Within r²SCAN, orthorhombic FeS2 (under biaxial strain of +3% in the (001) plane, other dimensions fixed) is found to have a strain energy of 26.52 meV per atom and a mean in-plane stress σ∥ (positive = tensile) of 10.12 GPa. Ga2Al3N4As [Imm2] was studied in LDA, where its formation energy equals -1.1 eV per atom. AlBN2 [P3m1] (-4.5% biaxial strain in the (0001) plane) was studied in GGA-PBE, where its volume per atom equals 8 A^3/atom. Rh [Fm-3m] was studied in GGA-PBE, where its compression modulus equals 258 GPa. Experiment gives it a bulk modulus of 270.4 GPa (298 K, isothermal).